At the DFT (r2SCAN) level, B27 TiSi shows a volume of 14.7 Å³/atom. At the DFT (PBEsol) level, the (11-20) surface of SrCdF4 (R-3m) (4.0 Å film) shows an ionization potential of 7.15 eV. At the HSE06@PBE level, the (001) surface of α-cristobalite SiO₂ (film 8.9 angstroms in thickness) shows a calculated band gap of 5.48 eV. When bulk SiO2 (phase not stated) is measured, the band gap is 9.0 eV (indirect). At the PBE+D3 level, Mg₂CdHg₂S₅ (I4̄m2) shows a formation energy of -0.91 eV/atom. At the PBE+D3(BJ) level, a Te dopant on an As site (Te_As) in Al₃P₂As (P3m1) (site fraction 1/4) (remark: doubtful) shows a net spin moment of the cell of 0.103 μB and a largest spin moment on one atom of 0.018 μB. At the DFT (PBEsol) level, the (112̄0) surface of ordered Ga₀.₅Al₀.₅Bi (P3m1) (film 6.7 angstroms in thickness) shows an ionization potential of 4.51 eV. At the PBE+D3(BJ) level, a Bi dopant on a W site (Bi_W) in ordered W₀.₅Mo₀.₅Se₂ (P3̄m1) (Bi doping level: 25%) shows a lattice constant a of 3.305 Å, a lattice constant c of 25.86 Å, a mean distance from the doped site to its 6 nearest neighbours of 2.918 Å and a change in volume per atom of 3.279 %. According to DFT (PBEsol), LaPd₂AsP (I4mm) has a calculated band gap of 0.00 eV. At the PBE+D3 level, a sheet of Ga4TeSe3 (Cm) (2 layers) shows an ionization potential of 4.91 eV. According to DFT (PBE), the (112̄0) surface of TiTaCN (R3m) (film 4.6 angstroms in thickness) has a calculated band gap of 0.00 eV. At the DFT-LDA level, Br substituting for S in HfSnSSe3 (P3m1) (1 in 4) (remark: doubtful: it includes the strain energy of another functional's geometry) shows a substitution energy of -0.37 eV. At the DFT (r2SCAN) level, WGeSi (Cm) shows a formation energy of -0.07 eV/atom. According to rSCAN, In3GaO6 (R3) (remark: doubtful: it includes the strain energy of another functional's geometry) has a formation energy of -1.90 eV/atom. According to DFT-LDA, a slab model of the (110) surface of HfC (~10 Å thick, outermost C replaced by B) has a work function of 4.37 eV. According to DFT (r2SCAN), a slab model of the (101) surface of CuO (~8 Å thick, outermost O replaced by S) has a density of states within about 0.2 eV of the Fermi level of 0.300 states/eV per atom, a spin polarisation near the Fermi level of -2.53 % and a largest spin moment on one atom of 0.534 μB. At the DFT (PBEsol) level, the (001) surface of MoPt2-type VNi₂ (film 3.8 angstroms in thickness) shows a density of states within about 0.2 eV of the Fermi level of 2.017 states/eV per atom.